Calculations on a pair made of a Zn atom occupying an Al lattice site and a Zn atom occupying an Al lattice site in wurtzite aluminum nitride (P63mc, no. 186) (charge 0, spin 1, about Cs symmetry, nucleus: Zn with 4 N at 1.94 to 2.30 Å, part of the defect, 1.98 Å from the atom with the most spin) with HSE06 hybrid DFT (remark: sensitive to the k-mesh; the isotropic part lacks core polarization) yield an a_iso(⁶⁷Zn) of -29.0 MHz and a ⁶⁷Zn anisotropic hyperfine constant b (A∥ = a + 2b) of 3.87 MHz.
With PBE0-D3(BJ)//ωB97X-D3(BJ), we obtain for gaseous Ru(CH3)2Cl2 a ΔE(triplet → singlet) of 19.0 kJ/mol.
Calculations on B–O bond cleavage in B(OH)F-OSi(OH)3 (a borosilicate glass cluster model) by H2PO4⁻ in aqueous solution (3 additional explicit H₂O, etchant at 1 mol L⁻¹, associative reaction path) with ωB97M-V/SMD//B3LYP-D4 (remark: this method missed its lab check; no saddle was found, so a constrained structure stands in for it) yield a G(TS1) − G(separated reactants) for B–O formation at 25 °C of 12.2 kJ/mol.
With r²SCAN+rVV10, we obtain for the etch step (*N)2(*NH)Si(OH) + H2O(g) + H2O(g) → (*N)(*NH)Si(OH)2 + *NH + H2O(g) (H2O breaking the Si-N back bond (to *N), with a second H2O as the proton's relay) on β-Si3N4(0001) surface with 6.0 OH groups and 6.0 NH groups per nm² (cell area 1.50 nm²) (remark: one edge is a state of the slab's back; the surface is metastable, as it has a lower form) a slab HOMO energy vs. vacuum before the reaction step of -6.62 eV, a slab LUMO energy vs. vacuum before the reaction step of -1.99 eV, a highest occupied orbital energy ε_HOMO of the slab relative to E_vac (post-step, any volatile product removed) of -6.28 eV and a lowest unoccupied eigenvalue of the reacted slab, referenced to the vacuum level, with no gas-phase products present of -1.63 eV.
With r²SCAN ΔSCF on r²SCAN+rVV10 geometries, we obtain for a C atom (in a molecule with no bond to the surface; bonded to O and 2 C; one of 2 alike) of intact adsorbed acetylacetone (enol) on SiO2(101) (α-cristobalite, OSiMe3: 2.4 nm⁻², OH: 2.4 nm⁻²) (adsorbate coverage of 0.61 per nm²) (remark: not checked against measurements; one of several forms of this termination; at best metastable, as a reacted form is lower) a C 1s binding energy shift referenced to the C bonded to O and 2 C in gas-phase Hacac, C-O bond length 1.25 Å, C-C bond lengths 1.43 to 1.50 Å of -0.47 eV, an initial-state part of the C 1s shift (relative to C bonded to O and 2 C in gaseous Hacac, C-O 1.25 Å, C-C 1.43 to 1.50 Å) of 0.40 eV and a final-state (screening) part of the C 1s shift (relative to C bonded to O and 2 C in gaseous Hacac, C-O 1.25 Å, C-C 1.43 to 1.50 Å) of -0.87 eV.
With detailed balance with unit sticking on rev-vdW-DF2, we obtain for CF3CHCHC(CF3)O on Al/Cu-terminated θ-CuAl2(101) (remark: this method missed its lab check on binding energies; the surface itself rearranges) a log₁₀ of the desorption rate coefficient in s⁻¹ at 200 °C of -4.3, a log₁₀ of the desorption rate coefficient in s⁻¹ at 300 °C of -0.3 and a log₁₀ of the desorption rate coefficient in s⁻¹ at 400 °C of 2.6.
Calculations on a pair made of a F atom occupying an O lattice site and a Mg atom occupying a Ti lattice site in rutile titanium dioxide (charge 0, spin 1/2, about C1 symmetry, nucleus: Ti with 5 O at 1.81 to 2.06 Å and 1 F at 2.09 Å, 2.06 Å from the atom with the most spin) with HSE06 hybrid DFT (remark: this charge is never the stable one) yield a PAW-sphere p spin population of the atom of -0.003 electrons and a d-projected spin magnetization within the atom's PAW sphere of -0.021 electrons.
Calculations on fluorine substituting for oxygen in amorphous In2O3 (4-fold O site, pre-defect In–O distances 2.12/2.15/2.17/2.47 Å) with HISS (remark: a learned potential made the glass; not checked against measurements; one site in one model; includes a lasting rearrangement of the glass) yield a Fermi level, counted upwards from the conduction band minimum, at which the ion takes two electrons and parts into a neutral O vacancy and a distant ion (charge +1) of 0.52 eV.
With r2SCAN meta-GGA, we obtain for an extra C atom in amorphous Mo2C (in one cell, at the most stable site, with nearby atoms Mo 1.99, Mo 2.02, Mo 2.10, Mo 2.13, Mo 2.16 Å away, without zero-point energy) (remark: not checked against measurements; a learned potential made the glass) a solution energy per atom at the lowest-energy site, referenced to diamond of -0.08 eV.
Calculations on a shorted capacitor of polar (Pca21) Hf0.5Zr0.5O2 (111) between Ru(0001) electrodes (6 cation planes thick, ordered alloy, hcp Ru strained to fit the film, abrupt single-domain model, polarization counted from cubic fluorite, with Mo in place of the metal of the electrode's first plane at its top interface, at the bottom electrode) with RPBE on r²SCAN+rVV10 geometries (remark: the same calculation in r2SCAN+rVV10 missed its lab check; includes any change in the interface's bonding) yield a change in electron barrier height on polarisation reversal (pointing away from the electrode minus towards it) of -0.26 eV.
With DFT (PBEsol), we obtain for random vacancies on the Al sublattice of ruthenium aluminide (Pm-3m, no. 221) (defect site fraction 11.8/100 overall, 24% on Al sites, spin-polarized with FM initial guess) (remark: relaxed without spin) a g(EF), electronic density of states per atom at the Fermi level of 0.87 states/(eV atom).
Calculations on cyclo[C(CHCH2)CHCHCHCH] adsorbed on Ni-terminated δ-Ni2Si(100) (axes b < a < c) precovered with 15.3 Si per nm² (1.05 nm² cell) with rev-vdW-DF2 yield a smallest bond length between C of the adsorbate and Si of the surface of 1.94 angstrom and a longest intra-adsorbate C-C bond length of 1.54 angstrom.
With PBEsol ΔSCF on r²SCAN+rVV10 geometries, we obtain for a surface Ga atom (bonded to 3 O, and to C of the adsorbate; 0.1 Å above the adsorbate-free surface's top heavy atom; one of 2 alike) beside reacted AlMe3 (split into C2H6Al (on Ga and O) and CH3 (on Ga)) on clean β-Ga2O3(010) surface (adsorbate coverage of 0.73 per nm²) (remark: its lab check passed, but had no case like this; the surface is metastable, as it has a lower form; other products may be lower) a Ga 2p3/2 chemical shift referenced to the substrate's own Ga 2p3/2 line of -0.17 eV.
Calculations on the reaction H2* + Br* → HBr* + H* on Al-terminated D023-ZrAl3(110) with harmonic transition-state theory on rev-vdW-DF2 (remark: this method missed its lab check on barriers; the saddle has no imaginary mode on a rigid slab) yield a log10 of the forward rate coefficient in s⁻¹ per surface site at 200 °C, for unit coverages of the reactants of -5.7, a log10 of the forward rate coefficient in s⁻¹ per surface site at 300 °C, for unit coverages of the reactants of -3.1, a log10 of the forward rate coefficient in s⁻¹ per surface site at 400 °C, for unit coverages of the reactants of -1.2 and a log10 of the reverse reaction rate per site in s⁻¹ at unit coverages and 300 °C of 11.3.
Calculations on the elementary step SiH3N(CH3)2* → SiH2N(CH3)2* + H* on the Cl-precovered (7.6 per nm²) Si-terminated IrSi(011) surface, axes b < a < c (supercell area of 1.57 nm²) with optB88-vdW//rev-vdW-DF2 (remark: the same calculation in rev-vdW-DF2 missed its lab check on clean surfaces' barriers; the layer rearranges into a higher form than its reference, and a lower one may exist; it binds differently on the clean surface; the clean surface's value is doubtful) yield a coverage-induced shift of the transition-state energy from its clean-surface value, both relative to the gas phase of 1.41 eV.
With r2SCAN meta-GGA, we obtain for a regular Si–O bond near the SiO2/Si0.75Ge0.25(001) interface, with the Si0.75Ge0.25 strained to Si (0.8 Å into the amorphous SiO2 from interface 1, total charge 0, reaction: among the atoms of Si-O + HCl, a step that breaks Cl-H and forms Si-Cl and O-H) (remark: one path at one site in one model; a more direct path may be much lower; only H's modes are counted, with one too many at the saddle; not checked against measurements) a zero-point vibrational energy (ZPVE) correction to the forward barrier height, with H of 0.092 eV, a zero-point energy correction to the forward activation energy, with deuterium of 0.065 eV, a ZPE correction to the reverse activation energy (H) of -0.002 eV, a zero-point energy correction to the reverse barrier for deuterium of -0.002 eV, a zero-point vibrational energy (ZPVE) correction to the energy of reaction, with H of 0.094 eV and a ΔZPE of reaction for D of 0.067 eV.
Calculations on the gas-phase reaction ZrCl2F2 + HF → ZrClF3 + HCl with transition-state theory with Eckart tunneling on PBE0-D3(BJ)//ωB97X-D3(BJ) (remark: the same calculation in ωB97M-V missed its lab check on rates; overstated, as the saddle lies below the reactants) yield a log10 of the high-pressure-limit rate constant (cm³ molecule⁻¹ s⁻¹) at 100 °C of -12.2, a log10 of the high-pressure-limit rate constant (cm³ molecule⁻¹ s⁻¹) at 200 °C of -12.4, a log10 of the high-pressure-limit rate constant (cm³ molecule⁻¹ s⁻¹) at 300 °C of -12.5 and a log10 of the high-pressure-limit rate constant (cm³ molecule⁻¹ s⁻¹) at 400 °C of -12.5.
With RPBE ΔSCF on r²SCAN+rVV10 geometries, we obtain for a C atom (bonded to 3 H and C) of intact adsorbed BuSH on clean Co(0001) (adsorbate coverage of 1.19 per nm²) (remark: not checked against measurements; at best metastable, as a reacted form is lower; the hole is probably overscreened in this small cell) a core-level C 1s binding-energy shift (relative to C bonded to 3 H and C in gaseous BuSH, after adding the adsorbate-free surface's work function) of -0.85 eV.
Calculations on a Ta atom occupying a Ga lattice site in luzonite-type Ga0.75Al0.25As (alloy with ordered site occupancies) with r²SCAN with HSE06 band edges (remark: such peaks were too low in GaN) yield a luminescence band maximum for radiative capture of an electron by the defect with charge +1 of 0.86 eV.
Calculations on Mg diffusion via vacancies in Ti2AlN (P63/mmc, no. 194) (Al-site substitutional–vacancy pair, vacancy also on the Al site) with r2SCAN meta-GGA (remark: not checked against measurements; activation energies built on it missed their lab check) yield an Em in the (001) plane of 0.82 eV and an energy of the highest solute–vacancy exchange transition state above the lowest-energy solute–vacancy pair of 0.77 eV.
With r²SCAN+rVV10//rev-vdW-DF2, we obtain for Ir(cyclo[CH2CHCHCHCHCH])(MeCp) adsorbed on Ir(100) (remark: the same calculation in rev-vdW-DF2 missed its lab check; a bond is so stretched that an adsorbate may be little more than its pieces; an adsorbate's ring lies on the surface, and has nearly left its metal) a reaction energy of formation from solid iridium, gaseous CH4 and gaseous H2 of 9.26 eV.
Calculations on B on C's site next to N on C's site in C (Fd-3m) (charge -1, spin 1/2, about Cs symmetry, nucleus: C with 4 C at 1.48 to 1.55 Å, 1.48 Å from the atom with the most spin, mean of 2 alike) with PBEsol on HSE06 geometries yield an isotropic ¹³C hyperfine coupling constant of -14.0 MHz, a b(¹³C) (where A∥ = a + 2b) of 0.94 MHz and a Voronoi spin population of the atom of 0.004 electrons.
Calculations on F on O's site next to N on O's site in HfSiO4 (I41/amd) (in its lowest form at each charge) with DD-r²SCAN (remark: the supercell may bias an open shell's anisotropy; not checked against measurements) yield a P_min (q = +1, EF at VBM), lowest principal value of the elastic dipole tensor Pij (P > 0 for expansion) of -0.4 eV, an elastic dipole tensor, middle principal component, q = +1, EF at VBM, positive if the defect expands the lattice of 6.1 eV and a P1 in the +1 charge state for EF = Ev (elastic dipole principal values ordered P1 ≥ P2 ≥ P3, positive for dilatation of the crystal) of 11.7 eV.
With scalar-relativistic ωB97M-V, we obtain for a pair of neutral Os and Tl atoms in vacuum (lowest-energy state found, zero impact parameter, as a function of c.m. collision energy) (remark: not checked against measurements) a closest-approach distance at 300 eV of 1.035 angstrom, a closest-approach distance at 1000 eV of 0.788 angstrom and a closest-approach distance at 3000 eV of 0.594 angstrom.
With r²SCAN+rVV10, we obtain for Cl substituting for Si at the coincidence interface of B20 CoSi(001) with two sheets of graphene (one solute atom per 0.77 nm², matched at 4:15 surface cells, rotated by 15°, graphene strained by 0.8% and -3%) (remark: the same calculation in r2SCAN missed its lab check; an idealized interface, with no sites tried inside the graphene; r2SCAN probably overstates its magnetism; may not be fully relaxed; the host has moments that may be an artifact; the interface was relaxed in a higher electronic state) a Rice-Wang strengthening energy per solute atom (positive = strengthening, negative = embrittling), solute remaining on the CoSi surface of -0.83 eV and a segregation-induced change in W_sep per unit area (solute staying on the CoSi fracture surface) of -0.17 J/m2.
With transition-state theory on r²SCAN+rVV10 with RPBE's prefactor, we obtain for a single Cu adatom at a B step (with a triangular microfacet) of Ni(111) (remark: this method missed its lab check on barriers; the prefactor is assumed, and may be tenfold off) a push-out rate per path for descending the step at 25 °C of 130000 s⁻¹, a push-out rate per path for descending the step at 100 °C of 3.4e+06 s⁻¹, a push-out rate per path for descending the step at 250 °C of 1.5e+08 s⁻¹ and a push-out rate per path for descending the step at 400 °C of 1.2e+09 s⁻¹.
With PBEsol ΔSCF on r²SCAN+rVV10 geometries, we obtain for a C atom (in C3H7O; bonded to 3 H and C; C-C 1.52 Å) of reacted iPrOH (split into C3H7O (on Ga) and H (on N)) on clean (10-10)-oriented GaN surface (adsorbate coverage of 1.01 per nm²) (remark: its lab check passed, but had no case like this; other products may be lower) an EB(C 1s) (adsorbate-free surface E_vac = 0, calibrated to one experimental line) of 289.33 eV.
With rev-vdW-DF2, we obtain for CH3CH2OH* → CH3CH2O* + H* on Ru(0001) precovered with 2.9 CH2CHCH2/nm² (supercell area of 1.02 nm²) (remark: this method missed its lab check on clean surfaces' barriers; any barrier to entering the layer is left out) a saddle-point energy with respect to the gaseous reactant of -0.12 eV.
With HISS, we obtain for an S vacancy near the interface of h-BN on monolayer MoS2 (1.5 Å into the monolayer MoS2 from interface 1) (remark: one site in one model; one charge is only metastable; includes a wider rearrangement of the stack; a broken-symmetry spin state; the same calculation in HSE06 missed its lab check) an ε(-1/-2) − E_VBM (monolayer MoS2) of 2.16 eV.
Calculations on an In atom (with a share of the trapped electrons; neighbours O at 2.16, 2.17, 2.22, 2.26 and 2.30 Å; nearest metal In at 3.03 Å; 1.9 Å from the defect) at an O vacancy with one H 2.4 Å away (charge -1; as H on metal; the missing O was bonded to 3 In and 1 Ga; the metals nearest to the vacant site are Ga at 1.4 Å, In at 1.9 Å, In at 2.1 Å, In at 2.5 Å and Ga at 3.4 Å) in amorphous InGaZnO4 with LAK on r²SCAN geometries (remark: such values missed their lab check, which had only other elements; a learned potential made the glass; it may ionize in a larger cell; metals trap two of the electrons, and in HSE06 such forms are almost never as stable as charge +1; the sign means little, as η is near 1) yield a nuclear quadrupole interaction constant C_Q(¹¹⁵In) of -86 MHz and a quadrupolar asymmetry of 0.90.
Calculations on a Ga atom (bonded to 1 H at 1.74 Å, 2 O at 1.88 to 1.97 Å and 1 Sb at 2.54 Å; 0.8 Å into the GaSb from the interface) in a stack of Al2O3 on GaSb(001) with Ga termination with HSE06 hybrid DFT (remark: one small model of the interface) yield a Ga IAO charge (ground state) of 0.54 e.
With harmonic transition-state theory on r²SCAN+rVV10//rev-vdW-DF2, we obtain for the reaction H2* → 2 H* on Si-terminated C54-TiSi2(111) precovered with 17.6 H per nm² (supercell area of 1.36 nm²) (remark: the same calculation in rev-vdW-DF2 missed its lab check on clean surfaces' barriers; the surface itself rearranges; the layer has a lower arrangement that the search missed; the barrier may be too high, as the path starts above the reactants' lowest state; the layer rearranges into a higher form than its reference, and a lower one may exist; the search may have missed a lower arrangement of the layer; may include a further rebuilding of the surface; DFT didn't follow the whole path) a log10 of the rate constant of the forward reaction in s⁻¹ at 200 °C of 5.3, a log10 of the rate constant of the forward reaction in s⁻¹ at 300 °C of 6.3, a log10 of the rate constant of the forward reaction in s⁻¹ at 400 °C of 7.1 and a log10 of the reverse reaction rate per site in s⁻¹ at unit coverages and 300 °C of 5.6.